Formula & Space group & Functional & Result \\
\hline
TlSrI3 & Cmcm, #63 & HSE & computed band gap 4.1 eV \\
LiTl2F3 & Cmcm, #63 & HSEsol & volume 16 Å³/atom \\
Th2NbVN6 & R3, #146 & DD-r2SCANH with spin-orbit coupling & computed band gap 2.0 eV \\
Y2ZnMn2N4 & P3m1, #156 & HSE & computed band gap 1.1 eV \\